{"formula": "cubic CuMg₂Ni(1 1 0) surface", "sg": "No. 225", "case": "8.7 Å thick layer", "xc": "LDA", "density of states within about 0.2 eV of the Fermi level [states/eV per atom]": 0.484}
{"formula": "trigonal Ta₄W₅(10-10) surface", "sg": "No. 164", "case": "15.7 Å thick layer", "xc": "PBEsol", "density of states within about 0.2 eV of the Fermi level [states/eV per atom]": 0.815}
{"formula": "AgAu₆In₂", "case": "slab model of the (100) surface, film thickness ~9 Å", "xc": "HSEsol", "density of states within about 0.2 eV of the Fermi level [states/eV per atom]": 0.268}
{"formula": "AlCaCu₂", "case": "slab model of the (11-20) surface, ~10 Å thick, outermost Al replaced by Ga", "xc": "HSE06", "density of states within about 0.2 eV of the Fermi level [states/eV per atom]": 0.425}
{"formula": "orthorhombic Au₂LaNi(0 0 1) surface", "sg": "No. 63", "case": "11.2 Å thick layer", "xc": "vdW-DF-C09", "density of states within about 0.2 eV of the Fermi level [states/eV per atom]": 0.460}
{"formula": "AlCo₂NiPt₂", "case": "slab model of the (010) surface, roughly 7 angstroms thick, using the ordered phase's crystallographic axes, outermost aluminum atoms replaced by ruthenium", "xc": "HSE06", "density of states within about 0.2 eV of the Fermi level [states/eV per atom]": 0.254, "spin polarisation near the Fermi level [%]": -6.89, "largest spin moment on one atom [μB]": 2.266}
{"formula": "tetragonal MoNb₄(1 0 0) surface", "sg": "No. 87", "case": "10.9 Å thick layer", "xc": "r²SCAN", "density of states within about 0.2 eV of the Fermi level [states/eV per atom]": 1.029}
{"formula": "Pd₂ScY", "case": "slab model of the (110) surface, ~7 Å thick, outermost Pd replaced by Pt", "xc": "PBEsol", "density of states within about 0.2 eV of the Fermi level [states/eV per atom]": 0.662}
{"formula": "TiTa5", "sg": "P21/m", "case": "(100) surface, 10.7 Å film", "xc": "r2SCAN+D3(BJ)", "density of states within about 0.2 eV of the Fermi level [states/eV per atom]": 1.414}
{"formula": "Mg2CuNiGe2", "sg": "Ibam", "case": "(010) surface, 6.2 Å film", "xc": "PBEsol", "density of states within about 0.2 eV of the Fermi level [states/eV per atom]": 0.680}
{"formula": "Ta2InSe2S2", "sg": "Imm2", "case": "(100) surface, 8.5 Å film", "xc": "PBEsol", "density of states within about 0.2 eV of the Fermi level [states/eV per atom]": 0.353}
{"formula": "rhombohedral CaNiSrZn(11-20) surface", "sg": "No. 160", "case": "6.3 Å thick layer", "xc": "r²SCAN", "density of states within about 0.2 eV of the Fermi level [states/eV per atom]": 0.682}
{"formula": "rhombohedral LaRhSr₂(11-20) surface", "sg": "No. 160", "case": "10.4 Å thick layer", "xc": "HSE03", "density of states within about 0.2 eV of the Fermi level [states/eV per atom]": 0.747}
{"formula": "monoclinic Mo₃S₅Se₅Ta₂", "sg": "No. 8", "case": "2D form, layer number N = 1", "xc": "rVV10", "density of states within about 0.2 eV of the Fermi level [states/eV per atom]": 0.473}
{"formula": "RuV₄W", "case": "slab model of the (110) surface, ~8 Å thick, outermost Ru replaced by Fe", "xc": "HSE12", "density of states within about 0.2 eV of the Fermi level [states/eV per atom]": 0.502}
{"formula": "orthorhombic CHf₃Sb", "sg": "No. 63", "xc": "MS0", "density of states within about 0.2 eV of the Fermi level [states/eV per atom]": 0.400}
{"formula": "tetragonal AgHfZr₂(1 1 0) surface", "sg": "No. 123", "case": "6.7 Å thick layer", "xc": "PBEsol", "density of states within about 0.2 eV of the Fermi level [states/eV per atom]": 1.556}
{"formula": "cubic AlMgNiPt(1 1 0) surface", "sg": "No. 216", "case": "4.3 Å thick layer", "xc": "HSE06", "remark": "doubtful", "density of states within about 0.2 eV of the Fermi level [states/eV per atom]": 0.409}
{"formula": "Nb₂Ta₅", "case": "slab model of the (101) surface, parent-cubic {710} orientation, thickness of about 10 Å, with replacement of the outermost tantalum by titanium", "xc": "HSE06", "density of states within about 0.2 eV of the Fermi level [states/eV per atom]": 0.844}
{"formula": "orthorhombic ClOTi", "sg": "No. 59", "xc": "rev-vdW-DF2", "density of states within about 0.2 eV of the Fermi level [states/eV per atom]": 0.521}
{"formula": "orthorhombic CoFeSi(0 1 0) surface", "sg": "No. 62", "case": "3.7 Å thick layer", "xc": "vdW-DF2", "density of states within about 0.2 eV of the Fermi level [states/eV per atom]": 1.084, "spin polarisation near the Fermi level [%]": -42.29, "largest spin moment on one atom [μB]": 2.178}
{"formula": "Ta6Mo", "sg": "I4/mmm", "xc": "HSE06", "density of states within about 0.2 eV of the Fermi level [states/eV per atom]": 0.965}
{"formula": "ScHf2Zn9", "sg": "C2/m", "case": "(100) surface, 8.4 Å film", "xc": "r2SCAN+SOC", "density of states within about 0.2 eV of the Fermi level [states/eV per atom]": 0.573}
{"formula": "rhombohedral CoNiPt₂(11-20) surface", "sg": "No. 166", "case": "12.0 Å thick layer", "xc": "PBEsol", "density of states within about 0.2 eV of the Fermi level [states/eV per atom]": 1.221, "spin polarisation near the Fermi level [%]": -60.90, "largest spin moment on one atom [μB]": 2.093}